Q: What does r²SCAN+rVV10 give for a free-standing α-Al2O3(0001) slab (corundum, R-3c) with 7 cation layers (indexed on a 4.8 × 4.8 × 13.0 Å cell, 2×2 supercell, clean, 1 Sc substituting for Al per 78 Å² cell in the outermost cation layer) (remark: this method missed its lab check)?
A: The E_seg relative to the middle of the film (negative means favorable) is -0.614 eV per Sc.